DFT results

Sn(OtBu)4 adsorbed on bare Cu(111), 0.67 intact molecules per nm²; rev-vdW-DF2 (remark: partly dissociated, with a bond stretched by over 18%; at best metastable, as a reacted form is lower in r2SCAN+rVV10); shortest bond from adsorbate Sn to surface Cu: 2.57 Å